First-principles data

BLYP gives the (10-11) face of hexagonal Sn₃Pd₃Mg₂ (space group P6₃/mcm, no. 193) (10.9 Å film) a workfunction of 3.7 eV.
DFT (PBEsol) gives the (101) face of tetragonal IrZr₃ (space group I-42m, no. 121) (12.5 Å film) a workfunction of 3.9 eV.
PBEsol+DMFT gives Mn3CuIn4 (space group I4/mmm) (remark: not the ground state) a largest persistent d-electron local moment in the paramagnet of 3.130 μB and a maximum instantaneous local moment of a d shell of 3.360 μB.
HSE06 hybrid DFT gives tetragonal Fe₂Ge (space group I4/mmm, no. 139) a density of electronic states g(E) within roughly 0.2 eV on either side of the Fermi level of 0.309 states/eV per atom, a spin polarization P close to the Fermi level of -24.60 % and a largest single-site spin moment (m_max) of 3.013 μB.
HSE06 hybrid DFT gives HgZn3S2Se2 (space group Pmm2) a hole effective mass (harmonic mean over directions) of 0.338 m_0.
HSE06 hybrid DFT predicts that As_Ge in orthorhombic Ga₂Co₃Ge (space group Cmmm, no. 65) (1 in 4) has a density of electronic states g(E) within roughly 0.4 eV on either side of the Fermi level of 0.267 states/eV per atom, a spin polarization P close to the Fermi level of -9.68 %, a net magnetic moment of the simulation cell (spin only) of 10.58 μB and a largest single-site spin moment (m_max) of 1.080 μB.
DFT-LDA gives the (10-10) surface of YRhZn (space group P-62m) (18.3 Å film) a theoretical bandgap of 0.0 eV.
r2SCAN meta-GGA predicts that cubic ZrY₃O (space group Pm-3m, no. 221) has a density of electronic states g(E) within roughly 0.4 eV on either side of the Fermi level of 1.140 states/eV per atom.